DFT results

| formula | space group | theory | V/N [Å³/atom] |
|---|---|---|---|
| MgCdB2C2 | #25 | revTPSS | 11.3 |
| TiTa4NbC6 | #8 | DFT-PBE | 11.1 |
| Cd2SSe | P-6m2 | SevenNet-0 (machine-learned potential) | 22.6 |
| Ta3WSi4C8 | #119 | DFT-PBEsol | 12.1 |